W3MoS6Te2 (space group P3m1), neutral S vacancy (VS) (site 4 of 6), 36-atom simulation cell, with respect to the elemental phases; r2SCAN+D3(BJ); E_f 3.9 eV